DFT results

ZnEt2 adsorbed on aminated monoclinic HfO2(001), with 3.8 bridging NH2 and 3.8 bridging OH per nm², non-dissociative adsorption, θ = 0.95 nm⁻²
functional: r²SCAN+rVV10
remark: the surface is metastable, as it has a lower form
shortest bond from adsorbate Zn to surface O: 2.18 Å
largest change in Zn-C bond length on adsorption: 0.041 Å

ZnMe2 adsorbed on hydroxylated bixbyite In2O3(111), with 3.4 bridging OH per nm², coverage 0.56 per nm², intact
functional: r²SCAN+rVV10
remark: at best metastable, as a reacted form is lower in r2SCAN+rVV10
shortest bond from adsorbate Zn to surface O: 2.13 Å
largest change in Zn-C bond length on adsorption: 0.072 Å